Simulation summary

| crystal | space group | case | method | remark | result |
|---|---|---|---|---|---|
| GaAlSeS | P3m1 | -3% biaxial strain in the (0001) plane, other dimensions held | PET-OMAD-S+D3(BJ) (machine-learned potential) | - | E_strained − E_unstrained 17.59 meV atom⁻¹; average in-plane stress (tensile positive) -4.670 GPa |
| HgCu | P-6m2 | - | DFT-LDA | - | E_f 0.17 eV/atom |
| tetragonal AlGa3Ca | I4mm, No. 107 | at 4 gigapascals | SevenNet-0 (machine-learned potential) | - | volume 19.6 Å^3/atom |
| monoclinic ordered AgBiS1.5Se0.5 | C2, No. 5 | - | r2SCAN meta-GGA | doubtful | directionally averaged hole effective mass (harmonic mean) 1.052 m0 |
| Na2LiTaS4 | P-42m | +2% uniaxial strain along [100], other dimensions held | rSCAN | - | calculated direct gap E_g,dir 3.619 eV |
| monoclinic ordered SrSn0.5Si0.5O3 | P21, No. 4 | - | r2SCAN+rVV10 | - | volume 15.1 Å^3/atom |
| orthorhombic BeMgSe2 | Pmc21, No. 26 | - | HSE06 hybrid DFT | - | calculated VBM–CBM gap 3.87 eV |
| rhombohedral BeMg3Se2Te2 | R3m, No. 160 | - | LDA+U | - | volume 26.1 Å^3/atom |
| SrMgIn2 | Fm-3m | - | SOGGA11 | - | volume 30.2 Å^3/atom |
| trigonal In3Ir2 | P-3m1, No. 164 | - | MACE-MPA-0 (machine-learned potential) | - | C44 48.01 GPa; Poisson's ratio ν_H in the Hill approximation 0.325; longitudinal wave speed c_L in a polycrystal 3.879 km s⁻¹; transverse acoustic velocity v_T in polycrystalline form 1.977 km s⁻¹; Debye temperature Θ_D from the average sound velocity 242.8 K |
| trigonal In3P2As | P3m1, No. 156 | - | DFT (PBEsol) | - | ρ 5.060 g cm⁻³; mean nearest-neighbor separation 2.560 Å; unit-cell edge length a 4.207 Å; lattice parameter c 10.31 Å; average of the 4 shortest interatomic distances from the In site 2.577 Å |
| triclinic RuLaBa2O6 | P-1, No. 2 | (100) in-plane biaxial strain of +1%, no out-of-plane cell relaxation | HSE06 hybrid DFT | not the ground state | mean nearest-neighbor separation 2.166 Å; shortest Ba–X distance (X in the first shell) 2.795 Å; longest Ba bond length in the first coordination shell 3.316 Å |